Simulation summary

Formula & Case & Theory & Remark & Result \\
\hline
aqueous species Cd(C$_6$H$_5$O$_7$)(H$_2$O)$_5$⁻ & capped trigonal prismatic, singlet, ligand bound by 1 alcohol OH and 1 carboxyl O, protonated at coordinated alcohol O; ligand, in any protonation state: citrate & B3LYP-D4/C-PCM with no outer waters & - & highest harmonic frequency 3834 cm⁻¹ \\
conversion of adsorbed CHCHCHCHCHO and adsorbed oxygen into adsorbed CCHCHCHCHO and adsorbed OH on Ni(111) & - & optB88-vdW//rev-vdW-DF2 & the same calculation in rev-vdW-DF2 missed its lab check & transition-state energy relative to the separately adsorbed reactants 1.36 eV \\